With PBEsol, we obtain for Ru2Co4PtGeSi4 (I4mm) an energy of formation of -0.45 eV/atom.

Calculations on Ga₂Co₄Y₂La (C2/m, No. 12) with r2SCAN yield a spin polarisation near the Fermi level of -21.75 % and a largest spin moment on one atom of 1.513 μB.

Calculations on PbSn2HgTe4 (Imma) (Imma order with 62% unlike pairs) with PET-OMat-S (machine-learned potential) yield a bulk modulus of 39 GPa.

Calculations on CrCuTe₂ (R-3m, No. 166) (under 4 GPa pressure) with r2SCAN yield a net moment of 0.75 μB/atom.

With SevenNet-l3i5 (machine-learned potential), we obtain for ordered Nb₃In₀.₂₅Al₀.₇₅ (Pmmm, No. 47) (ε_[010] = +1.5%, uniaxial) an energy relative to the unstrained cell of 1.923 meV/atom and a uniaxial stress, positive in tension of 2.251 GPa.

Calculations on MnTaVGe (F-43m, No. 216) (keeping the VCrMnGe lattice) with PBEsol yield a density of states within about 0.2 eV of the Fermi level of 1.004 states/eV per atom, a mean Fermi velocity of 2.921 10⁵ m/s and a largest spin moment on one atom of 0.000 μB.

With PET-OMat-S (machine-learned potential), we obtain for Nb₂SC MAX phase (P6₃/mmc, No. 194) a volume of 14.0 Å³/atom.

Calculations on LaYAl2O6 (Imm2) (at 12 GPa) with rev-vdW-DF2 yield a theoretical smallest direct gap of 4.067 eV.

Calculations on ScTiSnN (P-6m2) with MACE-MPA-0 (machine-learned potential) yield an energy of formation of -1.22 eV/atom.

With HSE06, we obtain for Ta4Ru5Ag (C2/m) (remark: doubtful: it includes the strain energy of another functional's geometry) an energy of formation of -0.34 eV/atom.

Calculations on InSeO₃H (P-1, No. 2) with PBEsol yield a theoretical smallest direct gap of 2.367 eV.

With PET-MAD-S 1.6 (machine-learned potential), we obtain for SnHfO₄ (P-4m2, No. 115) (under 6 GPa pressure) a volume of 11.0 Å³/atom.